First-principles data

We ran LAK on r2SCAN geometries on a Zn atom (with a share of the trapped electrons; neighbours O at 1.95, 2.01 and 2.07 Å; nearest metal Zn at 2.53 Å; 1.65 Å from the defect) at an O vacancy (charge 0; the missing O was bonded to 1 In and 3 Zn; nearest metals Zn at 1.5 Å, Zn at 1.7 Å, Zn at 1.8 Å, In at 2.8 Å and In at 2.9 Å) in amorphous indium-zinc oxide (1:2 In:Zn) (remark: such values missed their lab check; a learned potential made the glass) and found that its electric quadrupole interaction constant C_Q(⁶⁷Zn) is 10.0 MHz and its asymmetry parameter η of the electric field gradient tensor is 0.66.
We ran r2SCAN+rVV10 on F-substituted α-Al₂O₃(11̄02) (initially bare, 4.1 O replaced per nm², 2 F per replaced O) (1.22 nm² slab cell) (remark: a rebuilt layer, which a real surface needn't reach; from a provisional projection) and found that its ⟨ICOHP⟩ of intact Al–O back bonds, before modification, surface Al sites taking up 1 added F is -4.70 eV and its mean ICOHP of the intact Al–O back bonds after modification, for surface Al bonded to 1 added F is -4.79 eV.
We ran rev-vdW-DF2 on solid Fe(C5Me5)(C4H4N) (C4H4N has SMILES c1cc[n-]c1) (P21/c molecular crystal, primitive cell of 4 formula units, disorder represented by an ordered model) (remark: this method missed its lab check on differences between like compounds; melting and decomposition are ignored; this method overstates metal-organics' vapor pressures, on average over tenfold; this functional's sublimation energies depend on the pseudopotentials) and found that its log₁₀(P_sat/Pa) at 25 °C is -0.8, its log₁₀(P_sat/Pa) at 50 °C is 0.5, its log₁₀(P_sat/Pa) at 100 °C is 2.6, its log₁₀(P_sat/Pa) at 150 °C is 4.1 and its temperature for a sublimation pressure of 1 Torr is 361 K.
We ran r2SCAN ΔSCF on r2SCAN+rVV10 geometries on an O atom (bonded to Ru) of intact adsorbed RuO4 on pristine monoclinic HfO₂(001) (surface coverage 0.95 nm⁻²) (remark: not checked against measurements; the surface is metastable, as it has a lower form; a bond of the surface opens; less sure, as electrons probably drifted into a level that the hole pulls down) and found that its O 1s core-level shift (CLS) from the line of O bound to Ru in gas-phase RuO₄ is -1.51 eV and its screening contribution to the O 1s binding energy shift with respect to O bound to Ru in gaseous RuO₄ is -2.12 eV.
When Zn₂SnO₄ (P₄₁₂₂) doped with Ti on 3.12% of the Zn sites (7.7×10²⁰ cm⁻³) (dopants: neutral and periodic, site neighbors: 6 O, lattice: undoped r2SCAN, SOC: off) is calculated with LAK on r2SCAN geometries (remark: not checked against measurements), the band-center energy of the second-lowest Ti d level in the majority-spin conduction band, referenced to the VBM is 4.05 eV, the lower band edge of the next-to-lowest majority-spin Ti d level inside the conduction band, above E_V is 3.86 eV, the E_top of the second-lowest majority-spin Ti d conduction-band level − E_VBM is 4.14 eV, the fractional occupancy of the second-lowest Ti d-derived level in the conduction band, majority spin is 0.0 % and the Ti character of the second-lowest majority-spin Ti d resonance in the conduction band is 78 %.
We ran LAK on r2SCAN geometries on an O atom (bonded to 2 Ga and 2 Zn; to 2 Ga and 1 Zn without the defect; 2.80 Å from the defect) at an O vacancy with one H 3.6 Å away (charge -1; as H on metal; the missing O was bonded to 1 Ga and 3 Zn; the metals nearest to the vacant site are Zn at 1.2 Å, Ga at 1.6 Å, Zn at 2.4 Å, Ga at 3.0 Å and Ga at 3.5 Å) in amorphous phase of In-Ga-Zn-O with 1:3:2 cation stoichiometry (remark: such values missed their lab check; a learned potential made the glass; metals trap two of the electrons, and in HSE06 such forms are almost never as stable as charge +1) and found that its ¹⁷O quadrupolar coupling constant C_Q is -2.82 MHz.
When a Ti–N defect pair (TiZr–NO) in m-ZrO₂ (charge +3, on the O site with 3 Zr at 2.05 to 2.16 Å, atom: Ti with 6 O at 1.91 to 2.54 Å and 1 N at 1.99 Å, part of the defect) is calculated with HSE06 ΔSCF on r2SCAN geometries (remark: such values missed their lab check, which had only other elements), the Ti 2p core-level binding energy shift relative to substitutional Ti on the Zr site in charge state 0 is -0.08 eV.
We ran r2SCAN+rVV10 on the band of the bend of NH bonded to two Si (2 modes per cell) at the reacting site before the step N-H* + SiCl4 → N-SiCl3* + HCl on β-Si3N4(0001) with 6.0 NH2 and 6.0 NH per nm² (1.5 nm² cell) (remark: such values missed their lab check in r2SCAN+rVV10) and found that its lowest harmonic frequency in the band is 1206 cm-1, its maximum harmonic wavenumber among the band's modes is 1220 cm-1, its harmonic wavenumber for polarization perpendicular to the surface is 1220 cm-1 and its ν̃_harm for in-plane polarised light is 1210 cm-1.
When a Re–F defect pair (ReMo–FS) in 2H-MoS₂ (2H polytype, at the measured lattice, charge 0, atom: Mo with 1 F at 2.14 Å and 5 S at 2.39 to 2.41 Å, 2.1 Å from the defect) is calculated with PBEsol ΔSCF on r2SCAN geometries (remark: such values missed their lab check, which had only other elements), the Mo 3d core-level shift (CLS) referenced to the ideal bulk crystal is 0.21 eV.
When the aqueous scission of the hafnium–oxygen bond in Hf(OH)₃-OHf(OH)₃ (a molecular model for HfO₂) by HF in the presence of H₃O⁺ (3 additional explicit water molecules, 1 M pre-associated etchant, alternative to the lowest pathway found, incoming group binds to the metal first) is calculated with PBE0-D3(BJ)/SMD//B3LYP-D4 (remark: this method missed its lab check; the metal has fewer neighbors than in many solids, so may react far more easily than its film; the metal may hold too few waters; ωB97M-V's barriers on metals are below measured ones; forms with a further bridge, which can be much lower, were left out), the Gibbs free energy of activation ΔG‡ at 25 °C for the greatest climb from the reactants or any previously reached minimum is 55.9 kJ/mol.
When gaseous IrCp(CO) (name: carbonyl(cyclopentadienyl)iridium) is calculated with binary-encounter-Bethe (BEB) theory on G0W0 levels//ωB97X-D3(BJ) (remark: not checked against measurements; a ground state's spin is unsure), the Maxwellian-averaged ionization rate coefficient at an electron temperature of 2 eV is 1.4e-15 m³/s, the Maxwellian-averaged ionization rate coefficient at an electron temperature of 3 eV is 8e-15 m³/s, the Maxwellian-averaged ionization rate coefficient at an electron temperature of 5 eV is 4e-14 m³/s and the Maxwellian-averaged ionization rate coefficient at an electron temperature of 10 eV is 1.7e-13 m³/s.
We ran r2SCAN+rVV10 on an N atom (in C9H17N2O3Zr; bonded to 2 C and Zr; one of 2 alike) of the adsorbed product of the step O-Zr(C5H5)(NMe2)2* + O3 → O-Zr(NMe2)2(C5H5O3)* (earlier: ZrCp(NMe2)3 binds at O-H and loses NMe2 as HNMe2) on α-cristobalite SiO2(101) with 4.9 single silanols per nm² (coverage 0.61 per nm²) (remark: the product may have lower forms) and found that its shortest N–C bond length is 1.44 Å, its max. N-C bond distance is 1.46 Å, its d_N-Zr is 2.03 Å and its z − z(top heavy atom of the adsorbate-free surface) is 2.1 Å.
When a V_O–NH complex near the o-Hf₀.₅Zr₀.₅O₂(100)/a-Al₂O₃ interface (a-Al₂O₃ side of interface 1, d = 0.0 Å) is calculated with DFT-HSE06 (remark: one site in one model; a lower structure may be missing; not checked against measurements), the passivation reaction energy (negative if exothermic) exchanging atoms with N2 molecules and H2 molecules (Fermi level at mid-gap of orthorhombic Hf0.5Zr0.5O2) is 0.10 eV and the passivation reaction energy (negative if exothermic) from NH3, releasing H2 (Fermi level at mid-gap of orthorhombic Hf0.5Zr0.5O2) is 1.22 eV.
We ran rev-vdW-DF2 on an ordered monolayer of the carboxylic acid C7H5F9O2 (R-COOH → RCOO* + ½ H2, R = 1H,1H,2H,2H-perfluorohexyl) on unmodified iridium (111) (areal density 3.14 nm⁻², 2-molecule supercell) (remark: not checked against measurements) and found that its WF of the uncoated surface is 5.79 eV.
When O substituting for As (OAs) in zinc-blende GaAs (space group F4̄3m, No. 216) (spin-polarized, total moment 1 μB at charge state 0 and 0 μB at charge state -1) is calculated with DFT-r2SCAN (remark: one charge is never the lowest (negative U); such values missed their lab check), the structural relaxation energy of the q = -1 state from the atomic positions of the q = 0 state is 0.45 eV.
When Cr substituting for Zn (CrZn) in B4 ZnO (q = +2, 2 unpaired e⁻, directional avg., excl. free-carrier scattering) is calculated with PBEsol (partly with r2SCAN force constants) + T-matrix and Boltzmann transport (remark: the same calculation in r2SCAN missed its lab check on dopants that give free carriers; the defect's scattering is probably a little low; leaves out scattering by the defect's spin or reorientation), the threshold defect concentration (10% decrease in lattice thermal conductivity κ_lat, 300 K) is 3.2e+19 cm^-3 and the threshold defect concentration (50% decrease in lattice thermal conductivity κ_lat, 300 K) is 4.7e+20 cm^-3.